DFT results

Ta₅FeRu₄ (P4/mmm) by r2SCAN -> absorptive part ε_2 of the interband dielectric function averaged from 800 to 2500 nm 44
Y₆PdP₂Se₃ (C2/m) by r2SCAN -> mean Bader charge on yttrium atoms 1.77 e, mean Bader charge on palladium atoms -1.99 e, mean Bader charge on phosphorus atoms -2.04 e, mean Bader charge on selenium atoms -1.52 e
BaSrCa2S4 (Imma) by r2SCAN+rVV10 -> mean Ba Bader volume 25.6 Å³, mean Sr Bader volume 19.1 Å³, mean Ca Bader volume 13.8 Å³, mean S Bader volume 34.5 Å³
CuAl₇ (Fm3̄m) by r2SCAN -> volume-normalized absorption cross section of a small nanosphere in water (400–700 nm) 4.5 μm²/μm³, volume-normalized absorption cross section of a small nanosphere in water (700–1350 nm) 1.1 μm²/μm³
CeNiNpO₆ (P3̄1c) by r2SCAN+U -> Ni-site V_zz -0.73 ×10²¹ V/m², asymmetry parameter η of the Ni EFG tensor 0.00, magnitude of e²qQ/h at the Ni site 2.86 MHz, Ni NQR frequency ν_NQR (highest line) 1.43 MHz, O-site V_zz -3.60 ×10²¹ V/m², asymmetry parameter η of the O EFG tensor 0.04
RhHfTe₄ (P2/m) by r2SCAN+rVV10 -> Rh 4d contribution to N(E_F) in states per eV per Rh atom 0.41, Hf 5d contribution to N(E_F) in states per eV per Hf atom 0.20, Te 5s contribution to N(E_F) in states per eV per Te atom 0.006, Te 5p contribution to N(E_F) in states per eV per Te atom 0.44
KBPO₄F (Cc) by HSE06 -> theoretical bandgap 8.23 eV
Cu₃Al (I4/mmm) by r2SCAN -> shear modulus 42.1 GPa, Young's modulus 116 GPa, Poisson ratio 0.37, mass density 7.50 g/cm³, B 151 GPa, universal anisotropy 11; vs experiment: Cu3Al (bcc, Im-3m): Young's modulus 81.4 GPa (polycrystal, 873 K)
Ni₃ZnSi₂ (P6/mmm) by r2SCAN -> Ni 3d contribution to N(E_F) in states per eV per Ni atom 0.61, Zn 3d contribution to N(E_F) in states per eV per Zn atom 0.003, Si 3p contribution to N(E_F) in states per eV per Si atom 0.35
MgRhF₆ (C2/m) by HSE06 -> theoretical bandgap 2.19 eV
K3NaS2 (Ibam) by r2SCAN+rVV10 shifted to the HSE06 gap -> energy at which direct absorption first reaches 1 per micrometre 3.46 eV, theoretical absorption onset relative to the band gap 0.08 eV, energy at which direct absorption first reaches 10 per micrometre 4.17 eV, direct absorption coefficient at 589 nm 0.00 per μm, ideal PCE at 0.5 μm absorber thickness (direct transitions only) 1.4 %
Ag₃In₈Ga (Pm3̄m) by r2SCAN -> DOS at the Fermi level 0.32 per eV per atom
Mn3Ni9Ga4 (P4/mmm) by r2SCAN -> saturation magnetisation μ_0M_s 0.95 T, spin polarization at E_F 0.0 %
Ta₂PdPt (Cmmm) by r2SCAN -> mean Ta Bader volume 14.0 Å³, mean Pd Bader volume 16.9 Å³, mean Pt Bader volume 19.4 Å³
SrYB₁₂ (Fm3̄m) by r2SCAN -> nearest-neighbour spacing d(B–B) 1.66 Å, minimum strontium–boron bond distance d_min 3.04 Å, minimum yttrium–boron bond distance d_min 3.04 Å
CrV₃(PO₄)₆ (R3) by r2SCAN+U shifted to the HSE06 gap -> ordinary refractive index at 589 nm 2.68, RI at 589 nm (along c) 2.52
CsRbSnSe₂S (C2/m) by r2SCAN+rVV10 -> electron DOS mass m_de 0.47 m_0, effective density of states in the conduction band at 300 K 8.1e+18 cm^-3, spacing of the two lowest CBs 0.25 eV, effective hole mass 2.0 m_0, valence band DOS mass 3.6 m_0, valence band effective density of states N_v at 300 K 1.7e+20 cm^-3
C₃H₂AgN₃O₃ (P2₁/c) by r2SCAN+rVV10 -> shear modulus 10.7 GPa, Young's modulus 29.0 GPa, Poisson ratio 0.36, mass density 3.14 g/cm³, B 26.9 GPa, universal anisotropy 14
Mg3Rh3Zn2B (P-62m) by r2SCAN -> mean Mg Bader volume 5.2 Å³, mean Rh Bader volume 20.8 Å³, mean Zn Bader volume 18.4 Å³, mean B Bader volume 8.1 Å³
Ca₂Pt₂Cd (Immm) by r2SCAN (remark: metallic, and in good metals electrons carry most of the heat) -> electron thermal conductivity k_e at 300 K (WF law) 68 W m-1 K-1, B/G ratio 2.59, longitudinal sound velocity 3.75 km/s, transverse wave speed c_T 1.89 km/s, Debye sound velocity v_D 2.12 km/s, Debye temperature 225 K, minimum phonon thermal conductivity 0.53 W m-1 K-1
MgAu₄In (Cmmm) by r2SCAN -> mean Mg Bader volume 5.8 Å³, mean Au Bader volume 22.1 Å³, mean In Bader volume 15.4 Å³
Li₂PbMnF₆ (R3) by r2SCAN+U shifted to the HSE06 gap -> energy at which direct absorption first reaches 1 per micrometre 5.67 eV, theoretical absorption onset relative to the band gap 0.38 eV, energy at which direct absorption first reaches 10 per micrometre 6.24 eV, direct absorption coefficient at 589 nm 0.00 per μm, ideal PCE at 0.5 μm absorber thickness (direct transitions only) 0.0 %
rodolicoite (FePO₄) by r2SCAN+U -> B/G ratio 1.39, longitudinal sound velocity 4.07 km/s, transverse wave speed c_T 2.47 km/s, Debye sound velocity v_D 2.73 km/s, Debye temperature 338 K, minimum phonon thermal conductivity 0.87 W m-1 K-1
L12 FePd3 (Pm-3m) by r2SCAN -> atomic volume 14.4 Å3/atom
Sc₆Ge₂BiSe₃ (C2/m) by r2SCAN -> bulk resistivity times mean free path along the axis where the product is largest 42.4 ×10⁻¹⁶ Ω m²
Fe3GeC (C2/c) by r2SCAN -> magnetization M 0.00 μ_B/atom
SrCaAu2Bi2 (P-3m1) by r2SCAN+rVV10 -> Sr-site V_zz 0.92 ×10²¹ V/m², asymmetry parameter η of the Sr EFG tensor 0.00, magnitude of e²qQ/h at the Sr site 6.78 MHz, Sr NQR frequency ν_NQR (highest line) 1.13 MHz, Ca-site V_zz 0.31 ×10²¹ V/m², asymmetry parameter η of the Ca EFG tensor 0.00
GaPSe₄ (I4̄) by r2SCAN+rVV10 -> band gap pressure coefficient -126 meV/GPa, theoretical ∂E_g/∂(ln V) 3.09 eV, theoretical change in the smallest direct energy gap per unit volumetric strain 0.14 eV, B 24.6 GPa
HfNiGa₄ (Cmcm) by r2SCAN -> magnitude of e²qQ/h at the Ni site 6.48 MHz, Ni NQR frequency ν_NQR (highest line) 3.25 MHz
Ra₂CdO₂Cl₂ (C2/m) by r2SCAN+rVV10 -> mean Ra Bader volume 29.9 Å³, mean Cd Bader volume 19.3 Å³, mean O Bader volume 16.5 Å³, mean Cl Bader volume 32.3 Å³
SrPd₂Zn (R3̄m) by r2SCAN -> C11 144 GPa, C12 60.4 GPa, C13 59.0 GPa, C33 156 GPa, C44 27.2 GPa, C14 3.9 GPa
HoPd2Si2 (I4/mmm) by r2SCAN -> DOS at the Fermi level 0.42 per eV per atom